First-principles data

We ran HSE06 (relaxed in HSE06) on the N_O defect in a-Ga-Zn-O (Ga/Zn = 5/1) (at an O site originally bonded to Ga at 1.82 Å, Ga at 1.84 Å, Ga at 1.95 Å) (remark: a learned potential made the glass; not checked against measurements, and a related check on crystals missed; the RPA puts such levels lower in energy; one site in one model; may include the glass's own relaxation; includes a lasting rearrangement of the glass) and found that its E$_{CBM}$ - E(+/−) is 0.80 eV.